DFT results

We ran r²SCAN on Ti₂MoMn₂AlC₄ (P-6m2, #187) and found that its ρ_calc is 5.87 g/cc, its decomposition energy (negative if stable) is 37 meV atom⁻¹, its cohesive energy per atom is 6.05 eV per atom and its density of states at the Fermi energy is 0.38 per eV per atom.
When pyrochlore Bi₂Ti₂O₇ is calculated with HSE06, the volume per atom is 12.4 Å³ per atom.
When Sr₂N₃H (I4₁md, #109) is calculated with r²SCAN, the total magnetic moment per atom is 0.00 μ_B/atom.
When Si5C2F12 (P-43m) is calculated with GW (G0W0 from r2SCAN), the calculated E_gap is 10.26 eV.